First-principles data

According to PBEsol, La2AgAs2O (C2/m) has a density of 7.065 g/cc, a mean nearest-neighbor separation of 2.463 Å, a unit-cell parameter a of 15.03 Å, a lattice constant b of 4.382 Å, a length of lattice vector c of 10.80 Å and a lattice angle β of the conventional cell of 133.2 deg. At the HSE06 level, CsLaCdS3 (No. 63) (remark: doubtful: the result may have an error that comes from the set-up or the analysis) shows a mean radius of the first coordination shell around the sulfur site of 2.687 Å. At the PBEsol level, Ta3NbFe4Co4Ga4 (P-43m) (-3% biaxial strain in the (111) plane) (remark: doubtful) shows an E_strained − E_unstrained of 33.13 meV atom⁻¹. According to PBEsol, Pb2NbTaO6 (No. 123) has a D(E) averaged from about 0.2 eV below to about 0.2 eV above EF of 0.417 states/eV per atom. At the r2SCAN level, Sn4SbAs2 (No. 42) shows a D(E) averaged from about 0.4 eV below to about 0.4 eV above EF of 0.318 states/eV per atom. According to PBEsol, ZrTi2V6 (C2/m) (on the lattice of ZrTi2Nb6) has a D(E) averaged from about 0.2 eV below to about 0.2 eV above EF of 1.656 states/eV per atom, an arithmetic mean of the Voigt and Reuss shear moduli of 10.90 GPa, a Young's modulus E in the Hill approximation of 30.72 GPa, a VRH Poisson's ratio of 0.409, a polycrystalline longitudinal elastic wave velocity vl of 3.712 km s⁻¹ and a polycrystalline shear wave velocity of 1.458 km s⁻¹. According to PBEsol, Co2Fe5Ni5 (No. 12) has a magnetization M of 1.60 μ_B/atom. According to PBEsol+DMFT, CsCl-type CoFe (uniaxial strain ε = +1.6% along [001]) has a largest screened d-shell local moment in the paramagnetic phase of 2.287 μB and a largest instantaneous d-electron local moment of 2.601 μB. At the optB88-vdW level, Ni2ZrSnO6 (No. 146) (spins antiparallel between neighbouring (0001) planes) shows a maximum local spin moment of 1.438 μB. At the r2SCAN level, Ag3Hg2F7 (No. 139) (under 16 GPa) shows a unit-cell parameter a of 4.157 Å, a length of lattice vector c of 18.30 Å, a density of 9.008 g/cc, a mean nearest-neighbor separation of 2.180 Å and a mean distance between the mercury site and the 6 closest atoms of 2.222 Å. According to HSE06, Ag3Pd2Sn (No. 5) (under 5 GPa) has a D(E) averaged from about 0.2 eV below to about 0.2 eV above EF of 0.273 states/eV per atom. According to PET-MAD-S 1.6 (machine-learned potential), Au6PbBi (No. 25) (remark: doubtful: it relaxed to a cell whose proportions differ from the given one's by over 8%) has a mean atomic volume of 21.4 Å³ per atom. According to r2SCAN, Sr5Ag (No. 123) (under biaxial strain of -2% in the (100) plane) has a calculated band-gap energy of 0.00 eV. According to HSE06, CdRhF6 (R-3) has a calculated band-gap energy of 2.19 eV. According to SevenNet-0 (machine-learned potential), CTi2 (No. 164) (keeping the CV2 lattice) has a stiffness matrix element C44 of 85.46 GPa, a VRH Poisson's ratio of 0.358, a polycrystalline longitudinal elastic wave velocity vl of 9.676 km s⁻¹, a polycrystalline shear wave velocity of 4.551 km s⁻¹ and a θD from elastic constants of 685.9 K. At the WC level, HfZrTiN3 (P2/m) shows a calculated band-gap energy of 0.00 eV. At the PBEsol level, Ag2AlBO4 (No. 82) (remark: doubtful) shows an orientationally averaged effective hole mass (harmonic average) of 3.566 m_e. At the r²SCAN-L level, SrAg2SeTe (No. 156) (under biaxial strain of -1.5% in the (10-10) plane) shows a calculated band-gap energy of 0.70 eV. According to r2SCAN, AgCdHgBSe4 (I-4) (+3% uniaxial strain along [100]) has a mean atomic volume of 24.2 Å³ per atom. At the PBEsol+DMFT level, YNb2Ru3 (P4/mmm) shows a largest screened d-shell local moment in the paramagnetic phase of 0.135 μB, a largest instantaneous d-electron local moment of 1.705 μB and a mass enhancement m*/m of 1.147. According to MACE-MPA-0+D3(BJ) (machine-learned potential), K2O8IBr (No. 119) (remark: without LO-TO splitting) has a top zone-centre optical mode of 838 cm-1. At the SevenNet-l3i5 (machine-learned potential) level, Fe3Co3Pt2 (No. 69) (remark: without LO-TO splitting) shows a top zone-centre optical mode of 272 cm-1. At the r2SCAN level, ZrWGe2Si2 (C2/m) (at 2.5 GPa) shows a mean atomic volume of 15.5 Å³ per atom. According to r²SCAN+rVV10, W2MoSiC4 (No. 156) has a D(E) averaged from about 0.4 eV below to about 0.4 eV above EF of 0.489 states/eV per atom.